monoclinic HfS3 (hafnium trisulfide) (#11) by r²SCAN+D3(BJ) => shortest Hf–neighbor distance in the first coordination shell 2.574 angstrom, longest Hf–neighbour distance in the first coordination sphere 2.701 angstrom